DFT results

compound	space group	system	functional	result
InGaPSb	P3m1	+2.4% biaxial strain in the (0001) plane	MACE-MPA-0+D3(BJ) (machine-learned potential)	lowest zone-center optical phonon frequency (negative if imaginary) 50.51 1/cm
InSbS₃	-	nanosheet, on the lattice of InSbSe3	MACE-MPA-0 (machine-learned potential)	lowest zone-center optical phonon frequency (negative if imaginary) -36.99 1/cm
Ga₂S₂Te	I4₁md	+3.6% biaxial strain in the (001) plane	DFT (PBEsol)	lowest zone-center optical phonon frequency (negative if imaginary) 40.97 1/cm; orientationally averaged electronic relative permittivity ε_r,∞ 6.577; n_avg (long-wavelength limit, mean over directions) 2.564; n_e − n_o -0.136
Ag4V2O7	P-3m1	-	DFT (PBE)	lowest zone-center optical phonon frequency (negative if imaginary) -147.1 1/cm